BCl2* → BCl* + Cl* on Mo(110) by harmonic transition-state theory on RPBE//rev-vdW-DF2 => log10 kf(200 °C) in s⁻¹ 12.3, log10 kf(300 °C) in s⁻¹ 12.4, log10 kf(400 °C) in s⁻¹ 12.4, log10 of the reverse rate constant in s⁻¹ at 300 °C, per site at unit coverages 0.9